Calculated properties

* tetragonal Al2CoCu (P4/mmm, tetragonal): r²SCAN DOS near EF (about ±0.2 eV) 0.267 states/eV per atom, mean Fermi velocity ⟨vF⟩ 7.604 10⁵ m/s, spin polarisation in the vicinity of the Fermi level 8.64 %, maximum atom-resolved spin moment 0.717 Bohr magnetons
* Nb5Al2C3 (R-3m): GGA-PBEsol DOS near EF (about ±0.2 eV) 0.305 states/eV per atom
* hexagonal Au2In (P6_3/mmc, hexagonal): LAK DOS near EF (about ±0.2 eV) 0.282 states/eV per atom
* trigonal CNb2 (P-3m1, trigonal): GGA-PBEsol DOS near EF (about ±0.2 eV) 0.480 states/eV per atom, mean Fermi velocity ⟨vF⟩ 3.091 10⁵ m/s, Voigt–Reuss–Hill shear modulus 57.57 GPa, Young's modulus (Voigt–Reuss–Hill average) 159.6 GPa, C11 429.2 GPa, C12 153.0 GPa
* monoclinic Ge2Sn (C2/m, monoclinic), +3% biaxial strain in the (001) plane: PBE+D3 DOS near EF (about ±0.2 eV) 0.083 states/eV per atom, total energy per atom referenced to zero strain 14.05 meV/atom, half-trace of the in-plane stress tensor (compression negative) 2.529 GPa
* hexagonal GePt (P6_3mc, hexagonal): GGA-PBE DOS near EF (about ±0.2 eV) 0.353 states/eV per atom, mean Fermi velocity ⟨vF⟩ 8.819 10⁵ m/s, relative energy vs. the Pnma polymorph 264.5 meV/atom
* hexagonal WC (P-6m2): GGA-PBE DOS near EF (about ±0.2 eV) 0.144 states/eV per atom, orientationally averaged unscreened plasma frequency 3.134 eV, free-carrier plasma energy in the ab plane 3.153 eV, bare c-axis plasma frequency ωp,c 3.095 eV, orientationally averaged ρλ figure of merit 26.69 10⁻¹⁶ Ω m², basal-plane resistivity scaling figure of merit (ρ0λ) 25.41 10⁻¹⁶ Ω m²
* orthorhombic Ge2PtZn (Pnnm, orthorhombic): GGA-PBE DOS near EF (about ±0.2 eV) 0.330 states/eV per atom
* SiGe (P63/mmc): optB88-vdW (remark: doubtful) DOS near EF (about ±0.2 eV) 0.360 states/eV per atom
* tetragonal NiRu5Ta2Ti2 (P4mm, tetragonal), -3.6% uniaxial strain along [100], other dimensions held: GGA-PBEsol DOS near EF (about ±0.2 eV) 0.737 states/eV per atom, spin polarisation in the vicinity of the Fermi level -13.14 %, maximum atom-resolved spin moment 0.265 Bohr magnetons, total energy per atom referenced to zero strain 24.40 meV/atom, uniaxial tensile stress (negative in compression) -15.35 GPa
* CsCl-type MoTa: rSCAN DOS near EF (about ±0.2 eV) 0.609 states/eV per atom, mean Fermi velocity ⟨vF⟩ 7.713 10⁵ m/s
* Pt3IrAl4 (R3): GGA-PBE DOS near EF (about ±0.2 eV) 0.458 states/eV per atom